Simulation summary

Al at the Σ19 (116)[1-10] symmetric tilt grain boundary in bcc Mo, substituting for Mo 3.3 Å from the boundary plane, one solute atom per 0.61 nm²
functional: r2SCAN
remark: this method missed its lab check
segregation energy relative to a substitutional site in bulk Mo (negative = favorable segregation): -0.15 eV

titanium segregated at the Mo(001)∥TiN(001) coincidence interface, area per solute 0.79 nm², supercell with 8:9 surface cells, rotation angle 45°, in-plane strains in TiN of -0.7% and -0.7%
functional: RPBE
remark: not checked against measurements; an idealized interface, with no sites tried inside the TiN
segregation energy at the most stable site, relative to a substitutional site in bulk Mo (negative = favorable segregation): -0.26 eV